DFT-r2SCAN gives tetragonal intermetallic La6Co13Tl in I4/mcm a states at Fermi level with spin-orbit coupling of 0.69 per eV per atom.

DFT-r2SCAN gives tetragonal intermetallic Sc5Ni2Pt in I4/mcm a states at Fermi level with spin-orbit coupling of 1.13 per eV per atom and a cohesive energy with spin-orbit coupling of 4.91 eV/atom.

DFT-r2SCAN predicts that orthorhombic intermetallic Au6Zn5 in Immm has a states at Fermi level with spin-orbit coupling of 0.28 per eV per atom.

r2SCAN+rVV10 gives orthorhombic Ag4GeTe4 in Cmcm a states at Fermi level with spin-orbit coupling of 0.05 per eV per atom.

DFT-r2SCAN gives tetragonal intermetallic Y2Ni3GaSn4 in P-4m2 a states at Fermi level with spin-orbit coupling of 0.36 per eV per atom.

DFT-r2SCAN predicts that orthorhombic Am4O4S3 in Amm2 has a states at Fermi level with spin-orbit coupling of 1.04 per eV per atom.

DFT-r2SCAN gives cubic intermetallic MnPtCuGa in F-43m a states at Fermi level with spin-orbit coupling of 0.36 per eV per atom.

r2SCAN+rVV10 gives PdPt2Bi4 in C2/m a states at Fermi level with spin-orbit coupling of 0.44 per eV per atom.